- TiMnIrGe (F$\bar{4}$3m, No. 216), (111)-oriented surface, terminated by Mn over Ge, from the bulk band edges: HSE06 CBM depth below vacuum 2.2 eV
- RbDyS$_2$ (R$\bar{3}$m, No. 166), Rb interstitial (Rb$_\text{i}$): HSE06 (remark: 4f levels left out) ε(+/0) − E$_v$ 3.13 eV, E$_c$ − ε(+/0) 0.06 eV
- AgTaS$_3$ (Cmcm, No. 63), Ta vacancy defect (Vac$_\text{Ta}$), in the growth that favours it most: r2SCAN with HSE06 band edges (remark: further charges may be stable) energy of defect formation with the Fermi level at the gap centre 2.65 eV
- SrRuO3 (Pnma), dilute Rh solute: r2SCAN (remark: it replaces Ru) E$_{sol}$ at the solubility limit -0.03 eV, solute relaxation volume 0.4 Å³ per solute atom, impurity magnetic moment 0.2 Bohr magnetons
- Cu$_2$MgSiSeS$_3$ (Cm, No. 8), Mg vacancy defect (Vac$_\text{Mg}$), in the growth that favours it most: r2SCAN with HSE06 band edges charge-state +2 formation energy (E$_F$ at the VB maximum) 2.82 eV, charge-state 0 formation energy (E$_F$ at the VB maximum) 2.46 eV, charge-state -1 formation energy (E$_F$ at the VB maximum) 2.56 eV, charge-state -2 formation energy (E$_F$ at the VB maximum) 3.09 eV
- Nb$_9$WO$_{25}$ (C2, No. 5): r2SCAN+U closest W–O contact distance 1.78 Å, closest Nb–O contact distance 1.81 Å
- B20 MnSi, Ga as a dilute alloying solute: r2SCAN (remark: it replaces Si) E$_{sol}$ at the solubility limit 0.53 eV, solute relaxation volume 4.3 Å³ per solute atom
- HfVF$_6$ (Fm$\bar{3}$m, No. 225), (100)-oriented surface, terminated by half a plane of F over HfVF$_4$, 2 F and HfVF$_4$: r2SCAN+U outward relaxation of surface F atoms relative to the slab center -0.01 Å
- Bi$_2$InTe$_4$ (R$\bar{3}$m, No. 166): r2SCAN+rVV10 exfoliation energy (E$_{exf}$) 20.8 meV/Å^2, exfoliation energy 49 meV atom⁻¹, single-layer electronic density of states at the Fermi energy 0.47 per eV per atom, work function W of the 2D sheet 4.77 eV, monolayer thickness excluding van der Waals radii 11.28 Å
- Ba2Pd3AgIn4 (P-4m2), (001) surface, ending in half a plane of Ba over In: r2SCAN electron work function 2.3 eV
- Li$_3$TlTiS$_4$ (P$\bar{4}$3m, No. 215), Co incorporated on the Li sublattice (Co$_\text{Li}$), in the growth that favours it most: r2SCAN+rVV10 with HSE06 band edges (remark: further charges may be stable) charge-state -2 formation energy (E$_F$ at the VB maximum) 8.13 eV
- BiScSe3 (P21/m), (10-2) surface, ending in Se over BiSe, Sc and Se: r2SCAN+rVV10 direction-averaged surface stress (tensile positive) 0.5 N/m
- Lu$_2$SiO$_5$ (P2$_1$/c, No. 14), Cl incorporated on the O sublattice (Cl$_\text{O}$), site 4e at 0.29 0.06 0.3: r2SCAN with HSE06 band edges zero-phonon line (ZPL) for hole capture at q = -1 4.47 eV, lattice relaxation energy for hole capture by the -1 charge state 1.65 eV, avg. phonon energy (h⁺ capture at q = -1) 70 meV, Huang–Rhys factor S (lower bound, hole capture, q = -1) 23.7, classical barrier for nonradiative hole capture in charge state -1 1.20 eV, luminescence peak if a centre of charge -1 captures a hole radiatively 2.82 eV
- Cu$_2$Zn$_{0.25}$Fe$_{0.75}$GeS$_4$ (I$\bar{4}$2m, No. 121), chemically disordered alloy: r2SCAN enthalpy of mixing -0.2 meV atom⁻¹, regular solution parameter Ω -0.010 eV per shared site, net spin magnetic moment per atom 0.00 μB/atom, calculated density 4.35 g cm⁻³, volume expansion relative to Vegard's rule -0.1 %
- La$_2$S$_3$ (Pnma, No. 62), Zr incorporated on the La sublattice (Zr$_\text{La}$), site 4c at 0.26 0.25 0.96, in the growth that favours it most: r2SCAN+rVV10 with HSE06 band edges charge-state +1 formation energy (E$_F$ at the VB maximum) -1.19 eV, charge-state 0 formation energy (E$_F$ at the VB maximum) 0.52 eV
- As$_2$SeS$_2$ (P2$_1$/c, No. 14), S-on-As antisite (S$_\text{As}$), site 4e at 0.05 0.13 0.28, in the growth that favours it most: r2SCAN+rVV10 with HSE06 band edges (remark: further charges may be stable) energy of defect formation with the Fermi level at the gap centre 1.00 eV
- Hf2AlSi2 (Immm), (011) surface, ending in Al over HfSi and, on the other side, ending in HfSi over HfSi: r2SCAN averaged surface energy E$_{surf}$ 1.62 J/m², tensile surface stress averaged over both faces and all in-plane directions 2.1 N/m
- ZrO$_2$, diffusion of interstitial Fe, monoclinic, charge state +3, unpaired electrons: 3: HSE06 (remark: If the spin changes on the way, to 5 unpaired electrons, the barrier in r2SCAN could be as low as 2.87 eV; If the spin changes on the way, to 5 unpaired electrons, the barrier in HSE06 could be as low as 2.59 eV; this method missed its lab check) diffusion barrier along [1 0 1] 2.95 eV
- RbSb2 (C2/m), (001) surface, ending in Sb over Rb, from the bulk band edges: HSE06 ionization potential 3.6 eV
- HgGa$_4$Sb$_4$Te (R3m, No. 160), C incorporated on the Sb sublattice (C$_\text{Sb}$), site 3a at 0 0 0.85, in the growth that favours it most: r2SCAN+rVV10 with HSE06 band edges charge-state 0 formation energy (E$_F$ at the VB maximum) 2.85 eV, charge-state -1 formation energy (E$_F$ at the VB maximum) 2.87 eV
- NpPt (Cmcm, No. 63), (001)-oriented surface, terminated by NpPt over NpPt: r2SCAN direction-averaged surface stress (tensile positive) 0.8 N/m
- tilasite (CaMg(AsO$_4$)F), hole trapped by its own lattice distortion: r2SCAN self-trapping energy 1.13 eV, trap level above the valence band edge 2.77 eV, distortion energy E$_{dist}$ 1.64 eV
- ZrNbO4 (C2/m), (001) surface, ending in O over NbO2, from the bulk band edges: HSE06 CBM depth below vacuum 2.4 eV
- Sc2Mg2PdPt2Zn (P-4m2), (001) surface, ending in ScMg over PdPt: r2SCAN electron work function 3.4 eV